rhombohedral SiAsH6F (R3m) was studied in RS-DDH, where its computed smallest direct gap equals 7.864 eV.